## Pd4MnBa2As3 [P-4m2]
r2SCAN meta-GGA results
largest spin moment within a sphere: 4.18 μB

## MnKH2BP2O9 [P21/c]
r2SCAN+U results
calculated least direct gap: 4.63 eV